Computed values

rev-vdW-DF2 predicts that the BH$_{3}$/C54-TiSi$_{2}$(001) adsorption system with a bare substrate (molecular adsorption, coverage 0.64 nm⁻²) (remark: not checked against measurements; the slab relaxes otherwise than in r2SCAN+rVV10; may include a relaxation of the slab itself; the thin slab distorts; the surface is metastable, as it has a lower form; a bond of the surface opens) has a ΔE$_{ads}$ relative to ½ B$_{2}$H$_{6}$(g) of -1.08 eV.
ωB97M-V//ωB97X-D3(BJ) predicts that the gas-phase dissociation Ge(SiMe3)Cl3 → GeCl3 + SiMe3 (remark: not checked against measurements) has an energy required to break the bond at T = 0 K of 3.45 eV.
PBEsol on r2SCAN geometries gives an added copper atom in borosilicate glass with B:Si = 4:15 (charge state +1, averaged over cells) (remark: not checked against measurements; the glass is a bond-switching model) a barrier for 10 Å migration out of its deepest site of 0.70 eV.
harmonic transition-state theory on r2SCAN+rVV10//rev-vdW-DF2 predicts that AlCl3F* → AlCl3* + F* on Al/Ir-terminated IrAl(110) (remark: the same calculation in rev-vdW-DF2 missed its lab check on barriers; a lower path, on which other bonds change too, may exist; only an estimate, as no saddle converged) has a log10 of the rate constant of the forward reaction in s⁻¹ at 200 °C of 2.4, a log10 of the rate constant of the forward reaction in s⁻¹ at 300 °C of 4.2, a log10 of the rate constant of the forward reaction in s⁻¹ at 400 °C of 5.5 and a log10 k$_{b}$ (s⁻¹ per site, unit coverages) at 300 °C of 7.9.
LAK on r2SCAN geometries predicts that hexagonal ZnO (P63mc) with I substituting for 6.25% of the O atoms (2.6×10²¹ cm⁻³) (without spin-orbit coupling, periodic arrangement of neutral dopant atoms, undoped bulk r2SCAN cell dimensions) (remark: not checked against measurements; the Fermi level is uncertain) has a Fermi energy E$_{F}$ above the conduction-band minimum (CBM) of 1.581 eV.
ωB97X-D3(BJ) gives gaseous AlMe3(NMe3) (name: trimethyl(trimethylamine)aluminium) a net Hirshfeld charge on the Al atom of 0.41 e, a Hirshfeld charge on each CH3 ligand of -0.25 e and a Hirshfeld charge on the trimethylamine ligand of 0.34 e.
ωB97M-V//ωB97X-D3(BJ) gives anion dissociation (RuI$_{2}$(CO)$_{2}$⁻ → RuI(CO)$_{2}$⁻ + I, gas phase) (remark: not checked against measurements) a fragmentation energy at 0 K of 2.54 eV.
DFT (r2SCAN) gives O vacancy with added N near the amorphous Al$_{2}$O$_{3}$/amorphous InGaZnO$_{4}$ interface (1.2 Å from interface 1 on the amorphous Al$_{2}$O$_{3}$ side) (remark: one site in one model; shallow levels aren't counted; includes a wider rearrangement of the stack) an equilibrium charge state for E$_{F}$ = E$_{VBM}$ of a-InGaZnO$_{4}$ of 4 e and a q at E$_{F}$ = E$_{CBM}$ of amorphous InGaZnO$_{4}$ of -1 e.
hybrid DFT (HSE06) predicts that O vacancy with added N near the amorphous HfO$_{2}$/amorphous InGaZn$_{4}$O$_{7}$ interface (0.6 Å from interface 1 on the amorphous InGaZn$_{4}$O$_{7}$ side) (remark: one site in one model; the glass itself may hold the carrier; its depth differs with its charge; this method missed its lab check) has a (+2/+1) charge transition level above the VBM of amorphous InGaZn$_{4}$O$_{7}$ of 1.56 eV.
HISS + transition-state theory with a kT/h prefactor gives a Si dangling bond (backed by two Si and one Ge, a centre of the Pb family) near the interface of SiO2 on Si0.75Ge0.25(001) strained to Si (0.9 Å into the Si0.75Ge0.25 from interface 1, total charge 0, reaction: Si-H → H in one of that atom's back bonds) (remark: one path at one site in one model; the same calculation in HSE06 missed its lab check) an order of magnitude, log10(k/s⁻¹), of the forward rate with zero-point vibrational energy correction at 125 °C of -11.8 and an order of magnitude, log10(k/s⁻¹), of the forward rate with zero-point vibrational energy correction at 400 °C of -1.5.
hybrid DFT (HSE06) predicts that Rh$_{\mathrm{i}}$ in beta-trisilicon tetranitride (space group P6$_{3}$/m) (ground-state structure at each charge state q) (remark: not checked against measurements) has a relaxation volume in charge state 0 of 3.0 Å³.
RPBE ΔSCF on r2SCAN+rVV10 geometries predicts that a Cl atom (in Cl3Si; bonded to Si, and to Cu of the surface) of reacted SiCl4 (split into Cl3Si (on Cu) and Cl (on Cu)) on pristine copper (111) substrate (adsorbate coverage of 1.14 per nm²) (remark: not checked against measurements; other products may be lower) has a ΔBE(Cl 2p3/2) vs. Cl bonded to Si in SiCl$_{4}$(g) (adsorbate-free surface work function Φ added) of -3.03 eV.
B2GP-PLYP-D3(BJ)//ωB97X-D3(BJ) predicts that the gas-phase dissociative ionization e⁻ + Mg(SH)2 → Mg(SH)⁺ + SH + 2 e⁻ (remark: not checked against measurements) has a 0 K thermochemical limit for the reaction of 10.77 eV.
r2SCAN+rVV10 predicts that SiMe3(NMe2) adsorbed on a free monolayer of MoS2 (molecular adsorption, coverage 0.72 nm⁻²) (remark: not checked against measurements) has a binding energy to the surface (negative if bound) of -0.54 eV.
a collision-limit estimate on CCSD(T)//PBE0-D3(BJ) predicts that the gas-phase reaction Ti(NHMe)(NMe2)3 → Ti(NMe2)3 + NHMe (remark: not checked against measurements) has an upper bound on log10(k∞/s⁻¹) at 200 °C of -21.5, an upper bound on log10(k∞/s⁻¹) at 300 °C of -14.5 and an upper bound on log10(k∞/s⁻¹) at 400 °C of -9.5.
PBEsol ΔSCF on r2SCAN+rVV10 geometries gives a C atom (in C5HF6O2; bonded to O and 2 C, and to O of the surface) of reacted hexafluoroacetylacetone (enol) (split into C5HF6O2 (on Ga and O) and H (on O)) on β-Ga$_{2}$O$_{3}$ (010) surface without adsorbates (adsorbate coverage of 0.73 per nm²) (remark: not checked against measurements; the surface is metastable, as it has a lower form; other products may be lower) a C 1s core-level shift vs. gas-phase hexafluoroacetylacetone (reference C bonded to O and 2 C, 1.23, 1.43 and 1.54 Å from its non-H neighbours) of -0.24 eV.
HSE06-D3(BJ)//r2SCAN+rVV10 gives the reaction La(hfac)* + 2 F* → La vacancy + LaF2(hfac)(g) at a top La atom (originally bonded to 9 F) on LaF$_{3}$ surface with (0001) orientation (lateral cell area of 1.33 nm²) (remark: not checked against measurements) a desorption energy of the volatile etch product of 5.68 eV.
DFT (r2SCAN) predicts that an O atom (bonded to 1 In and 2 Zn; 3.74 Å from the defect) at an O vacancy holding one H (charge -1; as H on metal; the missing O was bonded to 1 Ga and 2 Zn; nearest metals Ga at 1.8 Å, Zn at 2.0 Å, Zn at 2.6 Å, Zn at 3.2 Å and Zn at 3.7 Å) in amorphous mixed oxide of indium, gallium and zinc in the atomic proportions 1:1:2 (remark: such values missed their lab check; a learned potential made the glass; it may ionize in a larger cell; metals trap two of the electrons, and in HSE06 such forms are almost never as stable as charge +1; includes a lasting rearrangement of the glass) has a ¹⁷O quadrupole coupling constant (C_Q) of 2.87 MHz and a quadrupolar asymmetry parameter η$_{Q}$ of 0.79.
DFT (r2SCAN) gives copper vacancy defect in the amorphous phase of Cu$_{50}$Zr$_{50}$ (average over sites) (remark: not checked against measurements; a learned potential made the glass; sites were chosen for an easy hop of the host's atom) an energy of formation with respect to bulk Cu of 1.26 eV.
LAK on r2SCAN geometries predicts that a Ga atom (bonded to 4 O; 3.41 Å from the defect) at an O vacancy holding two H (charge 0; as two H on metals; the missing O was bonded to 1 In, 1 Ga and 2 Zn; nearest metals In at 1.9 Å, Ga at 2.0 Å, Zn at 2.1 Å, Zn at 2.2 Å and Zn at 3.6 Å) in amorphous mixed oxide of indium, gallium and zinc in the atomic proportions 2:1:1 (remark: such values missed their lab check; a learned potential made the glass) has a ⁷¹Ga quadrupole coupling constant (C_Q) of -19.7 MHz.
r2SCAN+rVV10 predicts that a parallel bilayer of HfS2 on GaS midway between AbbA BcA and AbbA CaB stacking (stacking listed bottom to top, anions in uppercase, layers strained to a common in-plane lattice constant) (remark: not checked against measurements) has a relative energy (AbbA BcA stacking taken as zero) of 17.77 meV per unit cell, an interlayer gap Δz between the interfacial atomic planes of 3.226 Å and an out-of-plane potential difference (top minus bottom, in vacuum) of -25.1 mV.
rev-vdW-DF2//r2SCAN+rVV10 gives the etch step (*Ge)(*Si)(*SiF)SiF → the surface without it + SiF2(g) (SiF2 leaving, with its neighbour's F; Ge in place of one of the site's Si neighbours) on Si(100)-(2×1):F with one F on each dimer atom (lateral cell area of 1.18 nm²) (remark: r2SCAN+rVV10 missed its lab check on desorption; for the first to leave a perfect terrace) an E$_{rxn}$ to the isolated products of 3.92 eV.
r2SCAN-D4/SMD//B3LYP-D4 gives Si nitride Si-N scission by HF (Si(NH$_{2}$)F$_{2}$-NHSiH$_{3}$ cluster, aqueous phase) (3 additional explicit H₂O, etchant at 1 mol L⁻¹, associative reaction path) (remark: this method missed its lab check; the change with temperature is unreliable; ωB97M-V's Si-N barriers are far below those from measured etch rates) a log10 of the Eyring rate constant per bond (s⁻¹) at 80 °C and 1 M etchant of 6.7.
PBEsol + Landauer transport gives Cu in the Σ = 5 (210) symmetric tilt boundary of fcc Al, tilt axis [001] (interstitial occupancy, solute areal density of 5.61×10¹⁴ cm⁻²) (remark: the same calculation in r2SCAN missed its lab check on pure metals' clean boundaries; may not be converged) a solute-induced increase in specific grain boundary resistance of -0.011 fΩ m², a resistance–area product (RA) of 0.375 fΩ m², an average electron reflection coefficient of 35.9 % and a conductance per area from the Landauer formula of 0.9574 ×10¹⁵ S/m².